Calculated properties

At the rev-vdW-DF2 level, the band of the Si-O stretch of OH bonded to Si (mixed with the bend of OH bonded to Si; motion of the slab's own bonds; the lower in wavenumber of 2 such; one mode per cell) at the reacting site after the step O-H* + Hf(MeCp)2Me(OMe) → O-Hf(MeCp)Me(OMe)* + MeCpH on α-cristobalite SiO₂(101) surface with 4.9 single silanol groups per nm² (1.6 nm² supercell) (remark: the product may have lower forms) shows an avg. bond length (stretching bonds) of 1.640 Å.